{"compound": "BaGa2AsH2", "space_group": "Cm", "method": "DFT (r2SCAN)", "density ρ [g/cm³]": 4.73, "energy relative to competing phases [meV per atom]": 41, "crystal binding energy relative to isolated atoms [eV per atom]": 3.07}
{"compound": "tetragonal OsRhIr2Al4", "space_group": "P4/mmm", "method": "DFT (PBE)", "density ρ [g/cm³]": 11.94, "energy relative to competing phases [meV per atom]": -25, "crystal binding energy relative to isolated atoms [eV per atom]": 6.19, "N(E_F) [per eV per atom]": 0.19}
{"compound": "monoclinic BiCuHgSe3", "space_group": "Pc", "method": "r²SCAN+rVV10", "density ρ [g/cm³]": 7.87, "energy relative to competing phases [meV per atom]": 44, "crystal binding energy relative to isolated atoms [eV per atom]": 2.85}
{"compound": "SnICl", "space_group": "Pnma", "method": "r²SCAN+rVV10", "density ρ [g/cm³]": 4.93, "energy relative to competing phases [meV per atom]": -18, "crystal binding energy relative to isolated atoms [eV per atom]": 2.97}
{"compound": "rhombohedral RbGeBr3 (rubidium germanium bromide)", "space_group": "R3m", "method": "optB86b-vdW", "density ρ [g/cm³]": 3.96, "energy relative to competing phases [meV per atom]": 20}
{"compound": "rhombohedral MgAl3Te4I", "space_group": "R3m", "method": "r²SCAN+rVV10", "density ρ [g/cm³]": 4.33, "energy relative to competing phases [meV per atom]": 17, "crystal binding energy relative to isolated atoms [eV per atom]": 3.37}
{"compound": "hexagonal GdRh3B2", "space_group": "P6/mmm", "method": "DFT (r2SCAN)", "density ρ [g/cm³]": 10.26, "energy relative to competing phases [meV per atom]": 2, "crystal binding energy relative to isolated atoms [eV per atom]": 6.20, "N(E_F) [per eV per atom]": 0.50}
{"compound": "tetragonal Mg2PtH2", "space_group": "I4/mmm", "method": "DFT (r2SCAN)", "density ρ [g/cm³]": 6.65, "energy relative to competing phases [meV per atom]": 190, "crystal binding energy relative to isolated atoms [eV per atom]": 3.09, "N(E_F) [per eV per atom]": 0.22}
{"compound": "tetragonal RaBaBi", "space_group": "I4/mmm", "method": "r²SCAN+rVV10", "density ρ [g/cm³]": 6.77, "energy relative to competing phases [meV per atom]": 67, "crystal binding energy relative to isolated atoms [eV per atom]": 3.06, "N(E_F) [per eV per atom]": 0.46}
{"compound": "WMo2Te2O15", "space_group": "Cc", "system": "no spin", "method": "DFT (r2SCAN)", "density ρ [g/cm³]": 5.89, "crystal binding energy relative to isolated atoms [eV per atom]": 4.93}
{"compound": "orthorhombic CaZnNBr", "space_group": "Cmcm", "method": "DFT (r2SCAN)", "density ρ [g/cm³]": 3.80, "energy relative to competing phases [meV per atom]": -9, "crystal binding energy relative to isolated atoms [eV per atom]": 3.64}
{"compound": "monoclinic LiZr2N3", "space_group": "C2/m", "method": "DFT (PBEsol)", "density ρ [g/cm³]": 5.57}
{"compound": "tetragonal Ni6SiSb", "space_group": "P4/mmm", "method": "DFT (r2SCAN)", "density ρ [g/cm³]": 9.07, "energy relative to competing phases [meV per atom]": 32, "crystal binding energy relative to isolated atoms [eV per atom]": 4.64, "N(E_F) [per eV per atom]": 0.45}
{"compound": "trigonal CuAsCl", "space_group": "P-3m1", "method": "DFT (r2SCAN)", "density ρ [g/cm³]": 4.49, "energy relative to competing phases [meV per atom]": -43, "crystal binding energy relative to isolated atoms [eV per atom]": 3.14}
{"compound": "SbAsOSe2", "space_group": "P21/c", "method": "r²SCAN+D4", "density ρ [g/cm³]": 5.50, "energy relative to competing phases [meV per atom]": 56}
{"compound": "calomel (mercury(I) chloride)", "method": "r²SCAN+rVV10", "density ρ [g/cm³]": 7.32, "energy relative to competing phases [meV per atom]": -86, "crystal binding energy relative to isolated atoms [eV per atom]": 1.77, "expt.": "density 7.15 g/cm³ (calomel, tetragonal), cohesive energy 631.21 kJ/mol for Hg2Cl2 (enthalpy of atomisation at 298.15 K)"}
{"compound": "trigonal MgMn2Sb2", "space_group": "P-3m1", "method": "r²SCAN+rVV10", "density ρ [g/cm³]": 5.28, "crystal binding energy relative to isolated atoms [eV per atom]": 3.11}
{"compound": "tetragonal MoPd4Pt4", "space_group": "I4/mmm", "method": "DFT (r2SCAN)", "density ρ [g/cm³]": 16.02, "energy relative to competing phases [meV per atom]": 9, "crystal binding energy relative to isolated atoms [eV per atom]": 5.13, "N(E_F) [per eV per atom]": 0.76}
{"compound": "cubic Nb7Bi", "space_group": "Pm-3", "method": "DFT (r2SCAN)", "density ρ [g/cm³]": 9.46, "energy relative to competing phases [meV per atom]": -3, "crystal binding energy relative to isolated atoms [eV per atom]": 5.94, "N(E_F) [per eV per atom]": 0.50}
{"compound": "tetragonal CaInAlS4", "space_group": "I-4", "method": "DFT (r2SCAN)", "density ρ [g/cm³]": 3.09}
{"compound": "La2Bi", "space_group": "I4/mmm", "method": "r²SCAN+rVV10", "density ρ [g/cm³]": 7.96, "energy relative to competing phases [meV per atom]": -32, "crystal binding energy relative to isolated atoms [eV per atom]": 4.60, "N(E_F) [per eV per atom]": 0.79}
{"compound": "monoclinic ordered Hg0.25Zn0.75O", "space_group": "C2", "method": "r²SCAN+rVV10", "density ρ [g/cm³]": 7.27, "energy relative to competing phases [meV per atom]": 39, "crystal binding energy relative to isolated atoms [eV per atom]": 3.47}
{"compound": "orthorhombic ThZrSb2Te2", "space_group": "Imm2", "method": "r²SCAN+D4", "density ρ [g/cm³]": 7.84, "energy relative to competing phases [meV per atom]": 79, "N(E_F) [per eV per atom]": 0.25}
{"compound": "orthorhombic LaCuGe2", "space_group": "Cmcm", "method": "DFT (r2SCAN)", "density ρ [g/cm³]": 7.17, "energy relative to competing phases [meV per atom]": -16, "crystal binding energy relative to isolated atoms [eV per atom]": 4.57, "N(E_F) [per eV per atom]": 0.27}
{"compound": "Tm2Ir5B4", "space_group": "Fmmm", "method": "DFT (r2SCAN)", "density ρ [g/cm³]": 14.98, "energy relative to competing phases [meV per atom]": -31, "N(E_F) [per eV per atom]": 0.28}
{"compound": "cubic ordered Rb0.5K0.5Br", "space_group": "Fm-3m", "method": "r²SCAN+rVV10", "density ρ [g/cm³]": 3.66, "energy relative to competing phases [meV per atom]": 23, "crystal binding energy relative to isolated atoms [eV per atom]": 3.14}
{"compound": "monoclinic TlSbS2 (thallium antimony sulfide)", "space_group": "Pm", "method": "rev-vdW-DF2", "density ρ [g/cm³]": 5.96, "energy relative to competing phases [meV per atom]": 34, "expt.": "TlSbS2 (weissbergite, P-1): density 5.79 g/cm³"}
{"compound": "tetragonal Li3Zn", "space_group": "P-4m2", "method": "DFT (r2SCAN)", "density ρ [g/cm³]": 2.11, "crystal binding energy relative to isolated atoms [eV per atom]": 1.64, "N(E_F) [per eV per atom]": 0.38}
{"compound": "orthorhombic ZnInAsTe", "space_group": "Pmn21", "method": "r²SCAN+rVV10", "density ρ [g/cm³]": 5.65, "energy relative to competing phases [meV per atom]": 8, "crystal binding energy relative to isolated atoms [eV per atom]": 2.91}
{"compound": "CaLaTc4Si4", "space_group": "P4/mmm", "method": "DFT (r2SCAN)", "density ρ [g/cm³]": 6.34, "energy relative to competing phases [meV per atom]": 25, "crystal binding energy relative to isolated atoms [eV per atom]": 5.53, "N(E_F) [per eV per atom]": 0.70}
{"compound": "monoclinic InSCl", "space_group": "P21/m", "method": "vdW-DF3-opt2", "density ρ [g/cm³]": 4.11, "energy relative to competing phases [meV per atom]": 32}
{"compound": "orthorhombic YNiAl3", "space_group": "Pnma", "method": "DFT (r2SCAN)", "density ρ [g/cm³]": 4.38, "energy relative to competing phases [meV per atom]": -2, "crystal binding energy relative to isolated atoms [eV per atom]": 4.54, "N(E_F) [per eV per atom]": 0.37}